{"formula": "Sc₂PdAg", "sg": "Fm-3m, no. 225", "xc": "WC", "ΔEf [eV atom⁻¹]": -0.6}